Computed values

Formula; System; Theory; Remark; Result
one adsorbed Ag atom on an W(100) substrate; -; RPBE; the same calculation in r2SCAN+rVV10 missed its lab check on metal adatoms; E_ad, free-atom reference (negative for exothermic adsorption) -2.548 eV
Mo(110)/m-HfO2(010)/Mo(110) stack with 5.6 extra O atoms per nm²; "added N atom (bonded to 2 Mo at 1.90 to 2.54 Å and 2 Hf at 2.09 to 2.16 Å; 1.7 Å into the monoclinic HfO2(010) from the electrode's outer plane) at N on O's site (1.7 Å into the monoclinic HfO2(010) from the electrode's outer plane) in a stack"; DFT-r2SCAN; one small model of the interface; "N Bader charge (ground state) -1.52 e; electron gain on the core-hole atom in bands within about 1 eV of the Fermi level -0.02"
amorphous indium gallium zinc oxide with an atomic ratio of In:Ga:Zn = 4:1:1; In atom (bonded to 6 O at 2.07 to 2.61 Å), undefected host, quenched structure no. 5; LAK on r2SCAN geometries; "such values missed their lab check, which had only other elements; a learned potential made the glass"; ¹¹⁵In nuclear quadrupole coupling constant (C_Q) -209 MHz
c-Si; Se_Si-Se_Si, charge +1, spin 1/2, about D3d symmetry, nucleus: Si with 4 Si at 2.35 to 2.37 Å, 3.74 Å from the atom with the most spin, mean of 12 alike; DD-PBE0 on HSE06 geometries; "probably depends on the cell's size; sensitive to the k-mesh"; N↑ − N↓ in the atom's Voronoi cell 0.008 electrons